Simulation summary

Compound  Space group  Method  Remark  Formation energy [eV atom⁻¹]
AuCu₈  I4/mmm, #139  HSE  doubtful: it includes the strain energy of another functional's geometry  -0.02